ZrNbTaHfO8 in Cmm2, +3% uniaxial deformation along [100]
functional: r2SCAN
lattice constant a: 7.062 Å
lattice constant b: 6.892 Å
lattice constant c: 6.186 Å
density: 7.408 g/cm³
mean distance to the nearest neighbour: 2.039 Å
shortest distance from Ta to its first shell of neighbours: 2.009 Å

GaIn3AsSb3 in Pmm2
functional: PW91
theoretical band gap: 0.0 eV

PbZrBa2O6 in P4/mmm, in the unit cell of Ba2TiPbO6
functional: PBE
theoretical band gap: 0.8 eV

Fe2LuB2 in I4/mmm
functional: PBE
lattice constant a: 3.459 Å
lattice constant c: 9.253 Å
density: 9.245 g/cm³
mean distance to the nearest neighbour: 2.209 Å
expt.: a = 3.499, c = 9.288 Å (ThCr2Si2 type, 298 K)